Calculated properties

Formula  Symmetry  Theory  Remark  ΔE_mix vs. P4/nmm SrMnSi and P4/nmm SrReSi [meV per atom]
tetragonal Sr2MnReSi2  P-4m2  PET-OMat-S (machine-learned potential)  doubtful: the cell and its end members may not have kept one structure  -21.87